Calculated properties

| crystal | symmetry | system | method | remark | VBM depth below vacuum [eV] | experiment |
|---|---|---|---|---|---|---|
| ThCsS$_2$F(010) surface | P2$_1$/m | 8.4 Å film | v2-sregTM | - | 4.73 | - |
| Cs2PbSn2Te4 | C2/m | (010) surface, 6.6 Å film | DFT (PBEsol) | - | 4.10 | - |
| Al$_3$AsSb$_2$(100) surface | I$\bar{4}$m2 | 6.4 Å film | HSE06 hybrid DFT | - | 5.32 | - |
| ordered CdS$_{0.2}$Se$_{0.8}$(100) surface | I$\bar{4}$m2 | 8.5 Å film | r2SCAN meta-GGA | - | 6.02 | - |
| ordered Cs$_{0.8}$K$_{0.2}$H | - | thin (11$\bar{2}$0)-oriented layer, about 9 Å thick (on the ordered crystal's own axes), with Tl for the outermost Cs | r2SCAN meta-GGA | - | 4.10 | - |
| BiCa$_4$Te$_2$I(100) surface | I4/mmm | 15.8 Å film | HSE06 hybrid DFT | - | 4.33 | - |
| SnO | Pca21 | sheet, 1 layer | EV93 | - | 4.92 | SnO (P4/nmm): ionisation energy 4.65 eV (film, p-type, measured in air, photoelectron spectroscopy in air) |
| NbO$_2$I | Pnma | 2D sheet, 1 layer | TASK | - | 5.99 | - |
| BiTe$_2$Br$_4$ | P$\bar{1}$ | 2D sheet, 2 layers | HSE06+D3 | - | 7.14 | - |
| In$_2$GeSTe$_2$(100) surface | I4mm | 8.4 Å film | HSE06 hybrid DFT | doubtful: this k-mesh is coarse for a metal | 4.58 | - |
| MgCdSSe | P4/mmm | (110) surface, 16.3 Å film | r2SCAN+SOC | - | 5.09 | - |
| BaSO4 | Pnma | (001) surface, 7.1 Å film | r2SCAN+D3(BJ)-ATM | - | 7.01 | - |
| LuNaO$_2$(10$\bar{1}$0) surface | R$\bar{3}$m | 9.5 Å film | r2SCAN meta-GGA | - | 2.78 | - |
| Cd$_2$MgSSe$_2$(11$\bar{2}$0) surface | P3m1 | 7.8 Å film | r2SCAN meta-GGA | - | 5.95 | - |
| OsRb$_2$Cl$_4$Br$_2$(100) surface | I4/mmm | 10.7 Å film | HSE06 hybrid DFT | doubtful: this k-mesh is coarse for a metal | 6.41 | - |
| Cd3Hg2STe4 | P1 | (010) surface, 6.7 Å film | DFT (PBEsol) | - | 5.21 | - |
| ordered In$_{0.75}$Ga$_{0.25}$As(11$\bar{2}$0) surface | P3m1 | 4.2 Å film | rev-vdW-DF2 | - | 5.48 | - |
| InAgSTe(010) surface | Cc | 8.6 Å film | DFT (PBEsol) | - | 5.51 | - |
| UB2O6 | C2 | sheet, 2 layers | r2SCAN+D4 | - | 8.28 | - |
| Cs2Se | - | (010) film, about 10 Å thick, with K for the outermost Cs | HSE06 hybrid DFT | - | 3.73 | - |
| ordered Cd$_{0.6}$Hg$_{0.4}$Se$_{0.2}$Te$_{0.8}$(11$\bar{2}$0) surface | R3m | 9.1 Å film | PBEsol+D3(BJ) | - | 5.26 | - |
| ordered Mg$_{0.5}$Hg$_{0.5}$Se(010) surface | Cm | 4.3 Å film | r2SCAN meta-GGA | - | 6.12 | - |
| TlSe-type TlS(101) surface | - | 10.2 Å film | SCAN | - | 5.14 | - |
| LiO2 | Pa-3 | (001) surface, 9.6 Å film | HISS | - | 6.62 | - |
| GaScO$_3$(001) surface | C2/c | 5.3 Å film | HISS | - | 7.98 | - |
| V$_2$Pd$_3$S$_8$ | - | 2D sheet | optB86b-vdW | - | 6.98 | - |
| SnPb$_4$S$_2$Se$_3$(11$\bar{2}$0) surface | R$\bar{3}$m | 4.2 Å film | DFT (PBEsol) | - | 4.64 | - |
| Al5P4Sb | Cm | (010) surface, 4.0 Å film | DFT (PBEsol) | - | 5.74 | - |
| Sn2HgS3 | I4/mmm | (100) surface, 7.9 Å film | DFT (PBEsol) | - | 4.73 | - |
| CdHg4SSe4 | Imm2 | (010) surface, 6.5 Å film | HSE12s | - | 5.83 | - |
| wolframite-type TaGaO$_4$(001) surface | - | 12.4 Å film | optB86b-vdW | - | 7.06 | - |
| Ga$_2$Te$_5$(101) surface | I4/m | 5.1 Å film | rSCAN | - | 5.54 | - |